{"formula": "V2Al5C5", "sg": "P63/mmc, hexagonal", "xc": "r2SCAN", "volume [Å³ per atom]": 11}
{"formula": "BaAlSn3", "sg": "I4mm, tetragonal", "xc": "r2SCAN", "volume [Å³ per atom]": 30}